DFT results

Ca4V2O9 (P-3c1, #165), holes in the valence band
functional: HSE06 with spin–orbit coupling
remark: The holes are so heavy that they may hop rather than move in bands, which the calculation assumes
thermoelectric power (TEP) at 900 K with doping of 1e+18 per cubic centimetre: 889 μV/K
thermoelectric power (TEP) at 900 K with doping of 1e+19 per cubic centimetre: 690 μV/K
thermoelectric power (TEP) at 900 K with doping of 1e+20 per cubic centimetre: 492 μV/K
thermoelectric power (TEP) at 900 K with doping of 1e+21 per cubic centimetre: 292 μV/K

RbVO2(SO4) (P212121, #19)
functional: r2SCAN
mean energy of the longitudinal polar phonons: 49 meV

YbGa5 (I4/mmm, #139), holes in the valence band
functional: r2SCAN with spin–orbit coupling
remark: The undoped crystal's own electrons and holes change the coefficient by 10 μV/K or more up to 10²¹ per cm³ at 300 K, up to 10²¹ at 600 K and up to 10²¹ at 900 K, and the second set's often at heavier doping and lower temperature too. Those values, of which some even have their sign reversed, hang on the overlap, and on giving electrons and holes the same relaxation time. r2SCAN can close a real gap
thermoelectric power (TEP) at 600 K with doping of 1e+18 per cubic centimetre: -32 μV/K
thermoelectric power (TEP) at 600 K with doping of 1e+19 per cubic centimetre: -32 μV/K
thermoelectric power (TEP) at 600 K with doping of 1e+20 per cubic centimetre: -33 μV/K
thermoelectric power (TEP) at 600 K with doping of 1e+21 per cubic centimetre: -43 μV/K

Ag2FeF5 (Immm, #71)
functional: r2SCAN+U
energy above the convex hull: 0.0 meV atom⁻¹
density ρ: 5.53 g/cm³